* monoclinic Rh2Y3Sb3 in P2_1/m: r²SCAN bulk modulus K 94 GPa